DFT results

- CsC₄O₃SF₉ [P2₁]: r2SCAN and r2SCAN+rVV10 highest polar longitudinal frequency 1338 cm-1
- CsNbB₂O₆ [Pmn2₁]: r²SCAN highest polar longitudinal frequency 1523 cm-1
- LaZnPO [P4/nmm]: r²SCAN highest polar longitudinal frequency 547 cm-1
- Ta₃AsP₆O₂₄ [R3]: r²SCAN highest polar longitudinal frequency 1259 cm-1
- Sr₄Sn₃O₁₀ [I4/mmm]: r²SCAN highest polar longitudinal frequency 783 cm-1
- MgZnSe2 [R3m]: r2SCAN and r2SCAN+rVV10 highest polar longitudinal frequency 340 cm-1
- monazite-type SrSeO₄: r²SCAN highest polar longitudinal frequency 950 cm-1
- CsNdP₄O₁₂ [P2₁]: r²SCAN highest polar longitudinal frequency 1350 cm-1
- Gd₂Ge₂O₇ [P1]: r2SCAN and HSE06 highest polar longitudinal frequency 866 cm-1
- Sr₁₂Bi₄PN₃ [Im-3m]: r2SCAN and r2SCAN+rVV10 (remark: has imaginary modes) highest polar longitudinal frequency 430 cm-1
- Y3AgO6 [P-1]: r²SCAN highest polar longitudinal frequency 655 cm-1
- Tl₃PbCl₅ [P4₁]: r2SCAN and r2SCAN+rVV10 highest polar longitudinal frequency 204 cm-1